ordered Sn0.5Ge0.5S (space group R-3m, #166) by SevenNet-l3i5 (machine-learned potential) (remark: without LO-TO splitting) => highest zone-center phonon frequency 248 cm⁻¹